{"compound": "Na4SSe", "space_group": "#123", "system": "(001) in-plane biaxial strain of +1%", "method": "DFT (LDA)", "remark": "doubtful", "harmonic mean of the directional hole effective masses [m0]": 0.746}
{"compound": "SrCaHf2O6", "space_group": "Fm-3m", "method": "SCAN", "remark": "doubtful", "harmonic mean of the directional hole effective masses [m0]": 1.258}
{"compound": "HZO (HfZrO4)", "space_group": "#4", "system": "(100) in-plane biaxial strain of -0.8%", "method": "DFT (PBE)", "remark": "doubtful", "harmonic mean of the directional hole effective masses [m0]": 2.422}
{"compound": "Sn2GeSiO8", "space_group": "#35", "method": "DFT (PBE)", "harmonic mean of the directional hole effective masses [m0]": 1.641}